Calculations on Sn replacing Ge (SnGe) (6-fold site) in LaOsGe3 (I4mm) (16.7% Sn-doped) with HISS yield an average DOS within approximately ±0.4 eV of the Fermi level of 0.284 states/eV per atom.